DFT results

We ran transition-state theory on r²SCAN+rVV10 (no better than guessing on published processes) on the initial uptake of bis(cyclopentadienyl)dihydridomolybdenum after the inhibitor acetic acid (100 Pa; a layer with a one-molecule gap in each cell wherever it stays) on TiN(100) (bare) versus OH-terminated a-Al2O3 at 7.2 per nm² (precursor pressure of 10 Pa) (remark: this method missed its lab check on sticking probabilities; first steps on ideal surfaces, not a film's selectivity; one patch of a glass that a learned potential made; the limits are for a further step that takes 1 s or no time; the slab has a lower form; this approach missed its lab check on selectivity; uptake on Al2O3 is rough; uptake on TiN(100) is rough) and found that its lower limit of log10 of the uptake rate on TiN(100) over that on Al2O3 (150 °C) is -13.5, its lower limit of log10 of the uptake rate on TiN(100) over that on Al2O3 (250 °C) is -13.4, its lower limit of log10 of the uptake rate on TiN(100) over that on Al2O3 (350 °C) is -13.4, its upper limit of log10 of the uptake rate on TiN(100) over that on Al2O3 (150 °C) is 32.5, its upper limit of log10 of the uptake rate on TiN(100) over that on Al2O3 (250 °C) is 1.3 and its upper limit of log10 of the uptake rate on TiN(100) over that on Al2O3 (350 °C) is 3.2.